Computed values

Q: What does rev-vdW-DF2 give for Rh(CH2CHCH2)(CO)2 adsorbed on Si-terminated MnP-type RhSi(011) (axes b < a < c) precovered with 7.6 CH3 per nm² (1.58 nm² cell) (remark: the layer rearranges into a higher form than its reference, and a lower one may exist; the search may have missed a lower arrangement of the layer)?
A: The maximum C-O bond length within the adsorbate is 1.20 Å.